1. PbHgSSe (R3m, No. 160), at 2 gigapascals: HSE06@PBE calculated band gap 0.91 eV
2. Mo2AlNi intermetallic (Pmm2, No. 25), at 8 gigapascals: PBE+rVV10L calculated band gap 0.00 eV
3. tetragonal AgI (P4/nmm): DFT-LDA calculated band gap 1.01 eV; vs experiment: AgI (wurtzite, P63mc): band gap = 2.8 eV (300 K)
4. InGaAl2N4 (P-6m2), at 2 GPa: DFT-LDA calculated band gap 1.36 eV
5. CoNiCu2 intermetallic (Pmmm, No. 47): GGA-PBEsol calculated band gap 0.00 eV
6. SnGe2Si (Cm, No. 8), R3m site ordering, fraction of unlike pairs = 25%: revTPSS calculated band gap 0.00 eV
7. Zr2AgCuSi4 (P-4m2): rSCAN calculated band gap 0.00 eV
8. rutile HfO2 (P42/mnm), +3% biaxial strain in the (001) plane: HSE06@PBE calculated band gap 5.53 eV; vs experiment: unstrained HfO2 (monoclinic, P21/c): band gap = 6.0 eV (approximate)
9. SrPbTiSnS6 (F-43m, No. 216): GGA-PBE calculated band gap 0.00 eV
10. MoSn2 intermetallic (P6_222, No. 180), fixed MoPb2 cell: r²SCAN calculated band gap 0.19 eV
11. ZrTi3O8 (C222): GGA-PBEsol calculated band gap 2.22 eV
12. Cd3SeTe2 (P3m1, No. 156), at 4.5 gigapascals: PBE+D3 calculated band gap 0.44 eV